Computed values

ωB97M-V//ωB97X-D3(BJ) gives F atom loss from gaseous BF$_2$I to form BFI (remark: not checked against measurements) a bond dissociation energy at 0 K of 7.17 eV.